Computed values

r2SCAN+rVV10 run on VSbS3 [R-3] (remark: the magnetic order is undecided) finished: site magnetic moment (max.) = 1.66 μ_B, saturation magnetization = 0.21 T, E(lowest non-FM order) − E(FM) = 0.0 meV per magnetic atom
DFT-r2SCAN run on monoclinic In₂₆WLiP₂₆ [Cm, no. 8] finished: site magnetic moment (max.) = 0.21 μ_B, saturation magnetization = 0.00 T, E(lowest non-FM order) − E(FM) = -10 meV per magnetic atom
DFT-r2SCAN run on tetragonal Co₈Sr₃Si₄ [I4/mmm, no. 139] finished: site magnetic moment (max.) = 1.89 μ_B, saturation magnetization = 0.00 T, Fermi-level spin polarization magnitude = 0.00 %, E(lowest non-FM order) − E(FM) = -8 meV per magnetic atom
DFT-r2SCAN run on rhombohedral Ta₃Ni₅O₁₂ [R3̄, no. 148] (remark: the magnetic order is undecided) finished: site magnetic moment (max.) = 1.60 μ_B, saturation magnetization = 0.49 T, Fermi-level spin polarization magnitude = 100 %, E(lowest non-FM order) − E(FM) = 1 meV per magnetic atom
r2SCAN+rVV10 run on triclinic Mg₂TcB₆F₂₄ [P1̄, no. 2] (remark: the magnetic order is undecided) finished: site magnetic moment (max.) = 3.58 μ_B, saturation magnetization = 0.16 T, E(lowest non-FM order) − E(FM) = 0.0 meV per magnetic atom
DFT-r2SCAN run on orthorhombic Zr₂BaAs [Cmcm, no. 63] (remark: the magnetic order is undecided) finished: site magnetic moment (max.) = 0.05 μ_B, saturation magnetization = 0.04 T, Fermi-level spin polarization magnitude = 9 %
DFT-r2SCAN run on CaCu3Rh4O12 [Im-3] finished: site magnetic moment (max.) = 0.16 μ_B, saturation magnetization = 0.06 T, Fermi-level spin polarization magnitude = 98 %, E(lowest non-FM order) − E(FM) = 5 meV per magnetic atom
DFT-r2SCAN run on orthorhombic AlPt₈Pd₄Ni [Amm2, no. 38] (remark: the magnetic order is undecided) finished: site magnetic moment (max.) = 1.21 μ_B, saturation magnetization = 0.17 T, Fermi-level spin polarization magnitude = 11 %
r2SCAN+rVV10 run on Gd5IrSb4 [I4/m] (remark: the magnetic order is undecided) finished: site magnetic moment (max.) = 7.04 μ_B, saturation magnetization = 0.28 T, E(lowest non-FM order) − E(FM) = -5 meV per magnetic atom
DFT-r2SCAN run on orthorhombic CoSc₃C₄ [Immm, no. 71] finished: site magnetic moment (max.) = 0.59 μ_B, saturation magnetization = 0.00 T, Fermi-level spin polarization magnitude = 0.00 %, E(lowest non-FM order) − E(FM) = -6 meV per magnetic atom
r2SCAN+U run on FeGa(AsO4)2 [C2/m] finished: site magnetic moment (max.) = 3.98 μ_B, saturation magnetization = 0.00 T, E(lowest non-FM order) − E(FM) = -5 meV per magnetic atom
r2SCANh run on Sr3EuSn12O16 [P-6] (remark: the magnetic order is undecided) finished: site magnetic moment (max.) = 6.84 μ_B, saturation magnetization = 0.14 T, E(lowest non-FM order) − E(FM) = -1 meV per magnetic atom